Calculated properties

We ran HSE06 (relaxed in HSE06) + transition-state theory with r2SCAN prefactors on interstitial H in amorphous InGaZnO4 of low density (5.24 g/cm³) (168-atom sample no. 6) (remark: a learned potential made the glass; the activation energy is too high, to judge by measurements) and found that its common logarithm of the defect's diffusion coefficient in cm² s⁻¹, charge state +1, 100 °C is -20.5.